Simulation summary

| crystal | space group | case | theory | remark | result |
|---|---|---|---|---|---|
| monoclinic zirconium(IV) oxide | P21/c | substitutional Cu on the Zr site (CuZr), charge -3, atom: Zr with 7 O at 1.95 to 2.32 Å, 4.1 Å from the defect | HSE06 ΔSCF on r2SCAN geometries | such values missed their lab check, which had only other elements | Zr 3d binding energy shift with respect to the pristine bulk -0.88 eV |
| zircon-type ZrSiO4 | - | vacant Si site (VSi), charge -4, atom: Zr with 8 O at 2.01 to 2.60 Å, 2.7 Å from the defect | PBEsol ΔSCF on r2SCAN geometries | such values missed their lab check, which had only other elements | Zr 3d binding energy shift with respect to the pristine bulk -1.78 eV |
| monoclinic ZrO2(010) between TiN(001) electrodes with 5.5 more O per nm² | - | Zr atom (bonded to 7 O at 2.09 to 2.39 Å; 2.3 Å from the defect's centre; 3.1 Å into the monoclinic ZrO2(010) from the electrode's outer plane) at an O vacancy (2.0 Å into the monoclinic ZrO2(010) from the electrode's outer plane) in a stack | r2SCAN ΔSCF | atoms' shifts narrowly missed their lab check; one small model of the interface; includes a wider rearrangement of the stack; atoms move off their sites; the defect has rebonded away from its first site; without the defect, a final state screened by an electron from the metal, up to 1 eV under the poorly screened one; a final state screened by an electron from the metal, up to 1 eV under the poorly screened one | ΔBE (Zr 3d, same atom, with defect minus without) 0.16 eV |
| orthorhombic Hf0.5Zr0.5O2(100) film on an amorphous Al2O3 substrate | - | Zr atom (bonded to 7 O at 1.99 to 2.53 Å; 1.1 Å into the orthorhombic Hf0.5Zr0.5O2 from the interface) in a stack | r2SCAN ΔSCF on HSE06 geometries | atoms' shifts narrowly missed their lab check; one small model of the interface; the alloy is an ordered stand-in | Zr 3d binding energy shift with respect to the average peak position within the orthorhombic Hf0.5Zr0.5O2 -0.06 eV |